With DFT-r2SCAN, we obtain for Ag1 Cd3 Pt1 (Cm) a D(E) averaged from about 0.4 eV below to about 0.4 eV above E_F of 0.268 states/eV per atom and a mixing enthalpy with respect to I4/m PtAg4 and I4/m PtCd4 of -53.23 meV/atom. With DFT-HSE06, we obtain for Ni substituting for Au (4-fold site) in BaAu2GaAl (Cmme) (1 in 12) a D(E) averaged from about 0.4 eV below to about 0.4 eV above E_F of 0.456 states/eV per atom. Calculations on Au1 V1 (P4/nmm) with r2SCAN+D3(BJ) yield a D(E) averaged from about 0.4 eV below to about 0.4 eV above E_F of 1.037 states/eV per atom. Calculations on Sc substituting for Nb in Nb2Mo2C3 (C2/m) (1 in 8) with MS-B86bl yield a D(E) averaged from about 0.4 eV below to about 0.4 eV above E_F of 0.382 states/eV per atom. Calculations on Au1 Cu1 Sn1 (I4/mmm) with vdW-DF-cx yield a D(E) averaged from about 0.4 eV below to about 0.4 eV above E_F of 0.302 states/eV per atom. Calculations on neutral antisite Zr on the Ti sublattice (Zr_Ti) (site 2 of 3) in N6 Nb1 Ti3 Zr2 (Pm) (24 atoms per supercell) with MVS yield a D(E) averaged from about 0.4 eV below to about 0.4 eV above E_F of 0.361 states/eV per atom. Calculations on Ag2 In1 Mg8 (Imm2) with DFT (LDA) yield a D(E) averaged from about 0.4 eV below to about 0.4 eV above E_F of 0.340 states/eV per atom. Calculations on Nb3Te (Pm-3n) with DFT-r2SCAN yield a D(E) averaged from about 0.4 eV below to about 0.4 eV above E_F of 0.485 states/eV per atom, a Hill-averaged shear modulus G_H of 93.55 GPa, a VRH Young's modulus of 238.3 GPa, an elastic constant C11 of 322.4 GPa, an elastic constant C12 of 102.1 GPa and an elastic constant C44 of 83.88 GPa. Calculations on Sc substituting for Cr (Sc_Cr) (12-fold site) in C6 Cr23 (Fm-3m) (on 1 of 23 sublattice sites) with DFT-PBEsol yield a D(E) averaged from about 0.4 eV below to about 0.4 eV above E_F of 0.859 states/eV per atom. Calculations on a neutral N vacancy (next to 3 Hf and 3 Zr) in HfZr2TiN4 (P3m1) (32-atom cell) with optB88-vdW yield a D(E) averaged from about 0.4 eV below to about 0.4 eV above E_F of 0.347 states/eV per atom. With DFT-PBEsol, we obtain for Ir1 Mn1 Rh1 Ta1 (I-4m2) a D(E) averaged from about 0.4 eV below to about 0.4 eV above E_F of 0.845 states/eV per atom and a maximum atom-resolved spin moment of 2.711 μ_B. Calculations on Mo1 Nb1 W2 (Fm-3m) with WC yield a D(E) averaged from about 0.4 eV below to about 0.4 eV above E_F of 0.444 states/eV per atom. Calculations on a neutral Ca-on-Al antisite in Ca2PtAl3 (R-3m) (24-atom cell) with r2SCAN+SOC yield a D(E) averaged from about 0.4 eV below to about 0.4 eV above E_F of 0.432 states/eV per atom. Calculations on Al substituting for Cu (Al_Cu) (next to 4 Cu and 8 Rh) in Cu5 Rh4 (I4/mmm) (on 1 of 15 sublattice sites) with r2SCAN+rVV10 yield a D(E) averaged from about 0.4 eV below to about 0.4 eV above E_F of 1.006 states/eV per atom. With v2-sregTM, we obtain for As substituting for Ga (As_Ga) in Ga1 Mg1 Pt5 (P4/mmm) (on 1 of 4 sublattice sites) a D(E) averaged from about 0.4 eV below to about 0.4 eV above E_F of 0.693 states/eV per atom. With DFT (LDA), we obtain for a neutral Ru vacancy in Ru2NiB2 (P4/mbm) (40-atom cell) a D(E) averaged from about 0.4 eV below to about 0.4 eV above E_F of 0.636 states/eV per atom. Calculations on a neutral Ga vacancy (V_Ga) (site 1 of 4) in Ga10 La2 Ni1 (I4/mmm) (26 atoms per supercell) with DFT (LDA) yield a D(E) averaged from about 0.4 eV below to about 0.4 eV above E_F of 0.323 states/eV per atom. Calculations on La1 Ni1 Zn1 (P-62m) with DFT-PBEsol yield a D(E) averaged from about 0.4 eV below to about 0.4 eV above E_F of 0.670 states/eV per atom. With r2SCAN+SOC, we obtain for In substituting for Sn (6-fold site) in CaSn2 (R-3m) (25% In) a D(E) averaged from about 0.4 eV below to about 0.4 eV above E_F of 0.352 states/eV per atom. With DFT-PBEsol, we obtain for Ag1 Au6 Sn8 (R-3) a D(E) averaged from about 0.4 eV below to about 0.4 eV above E_F of 0.398 states/eV per atom. With DFT-HSE06, we obtain for Ti substituting for Ta (Ti_Ta) (site 1 of 2) in Al1 Mo1 N2 Ta2 (P21/m) (on 1 of 8 sublattice sites) a D(E) averaged from about 0.4 eV below to about 0.4 eV above E_F of 0.244 states/eV per atom. With DFT-r2SCAN, we obtain for Ba substituting for Sr (Ba_Sr) (15-fold site) in Al2 Cu4 Sr3 (C2/m) (on 1 of 9 sublattice sites) a D(E) averaged from about 0.4 eV below to about 0.4 eV above E_F of 0.481 states/eV per atom. Calculations on Au2 Mg4 Ni1 (R-3m) with DFT-PBEsol yield a D(E) averaged from about 0.4 eV below to about 0.4 eV above E_F of 0.368 states/eV per atom. With DFT-PBEsol, we obtain for Cu4 In4 La3 (I-43m) a D(E) averaged from about 0.4 eV below to about 0.4 eV above E_F of 0.524 states/eV per atom.